DFT results

formula & symmetry & functional & largest shear thickness coupling k2 [%] & largest clamped film e31f [C/m²] & largest harvesting figure [GPa] \\
\hline
AgInGeSe4 & I-4 & r2SCAN+rVV10 and r2SCAN & 1.4 & 0.18 & 0.36 \\
MgZrNi2Bi2 & I-42d & r²SCAN & 0.0 & 0.10 & 0.04 \\
CaAl2SiN4 & Pmn21 & r²SCAN & 6.8 & 1.09 & 14.1 \\
Al7BN8 & Cm & r²SCAN & 5.2 & 0.89 & 8.8 \\
BaPbGeO4 & P212121 & r²SCAN & 0.4 & 0.17 & 0.21 \\
Sr3O2(PO4) & Cmc21 & r2SCAN and HSE06 & 1.7 & 0.28 & 0.87 \\
SrTiGe2O7 & C2 & r²SCAN & 4.0 & 1.07 & 7.0 \\
NH4VO(PO4)·H2O & P21 & r2SCAN+U+rVV10 and HSE06 & 9.1 & 0.35 & 2.1 \\
La6MgGe2Se14 & P3 & r2SCAN+rVV10 and r2SCAN & 5.5 & 0.76 & 3.4 \\
C4H12BKO12Sr & P1 & r2SCAN+rVV10 and r2SCAN & 11.6 & 0.49 & 4.9 \\
zinc-blende BeTe & - & r²SCAN & 1.6 & 0.25 & 0.9 \\
Ba6Ni5O15 & R32 & PBEsol+U & 0.7 & 0.33 & 0.8 \\